Simulation summary

[r2SCAN] MoIr6Ga [P4/mmm]: density = 19.15 g/cm³, mean distance to the nearest neighbour = 2.702 Å, lattice constant a = 5.455 Å, lattice constant c = 3.843 Å, mean distance from Ir to its 12 nearest neighbours = 2.724 Å
[r2SCAN] WPd2Pt6 [Immm]: density = 18.98 g/cm³, mean distance to the nearest neighbour = 2.721 Å, lattice constant a = 3.924 Å, lattice constant b = 8.315 Å, lattice constant c = 8.403 Å, mean distance from Pt to its 12 nearest neighbours = 2.785 Å
[PBEsol] Ni10Au2In3Co [Pmmm]: density = 11.12 g/cm³, mean distance to the nearest neighbour = 2.552 Å, lattice constant a = 5.368 Å, lattice constant b = 5.404 Å, lattice constant c = 7.125 Å, mean distance from In to its 12 nearest neighbours = 2.661 Å
[r2SCAN] Mg4Hf4CuAg3Zn4 [P-43m]: density = 8.694 g/cm³, mean distance to the nearest neighbour = 2.791 Å, lattice constant a = 6.533 Å, mean distance from Cu to its 8 nearest neighbours = 2.774 Å, mean distance from Ag to its 8 nearest neighbours = 2.848 Å
[HSE06] In5P3S3 [Pmm2]: density = 4.298 g/cm³, mean distance to the nearest neighbour = 2.483 Å, lattice constant a = 4.101 Å, lattice constant b = 12.28 Å, lattice constant c = 5.855 Å, mean distance from P to its 4 nearest neighbours = 2.543 Å
[r2SCAN] Y5MoWS12 [C2]: density = 4.253 g/cm³, mean distance to the nearest neighbour = 2.548 Å, lattice constant a = 14.88 Å, lattice constant b = 6.896 Å, lattice constant c = 8.863 Å, β of the conventional cell = 107.8 °
[r2SCAN] NiAgAl2 [Fm-3m]: density = 6.619 g/cm³, mean distance to the nearest neighbour = 2.619 Å, mean distance from Ni to its 8 nearest neighbours = 2.619 Å, mean distance from Ag to its 8 nearest neighbours = 2.619 Å
[HSE06] Cs2K3CuBi2 [R3m]: density = 4.327 g/cm³, mean distance to the nearest neighbour = 3.311 Å, lattice constant a = 6.243 Å, lattice constant c = 29.50 Å, mean distance from Cs to its 8 nearest neighbours = 3.921 Å, mean distance from K to its 8 nearest neighbours = 3.868 Å
[r2SCAN] BaCuSO [Pmmm]: density = 5.135 g/cm³, mean distance to the nearest neighbour = 2.401 Å, mean distance from O to its 2 nearest neighbours = 2.218 Å, mean distance from S to its 2 nearest neighbours = 2.185 Å
[PBEsol] Mg2Co4As3P [Amm2]: density = 6.313 g/cm³, mean distance to the nearest neighbour = 2.367 Å, lattice constant a = 5.529 Å, lattice constant b = 5.482 Å, lattice constant c = 9.373 Å, mean distance from P to its 5 nearest neighbours = 2.210 Å
[r2SCAN] Ba6Hf3ZrO14 [Amm2]: density = 7.331 g/cm³, mean distance to the nearest neighbour = 2.249 Å, lattice constant a = 5.899 Å, lattice constant b = 5.899 Å, lattice constant c = 21.80 Å, mean distance from Hf to its 6 nearest neighbours = 2.084 Å
[r2SCAN] InSc2AlO6 [Cm]: density = 4.694 g/cm³, mean distance to the nearest neighbour = 1.979 Å, lattice constant a = 11.43 Å, lattice constant b = 3.116 Å, lattice constant c = 6.728 Å, β of the conventional cell = 104.7 °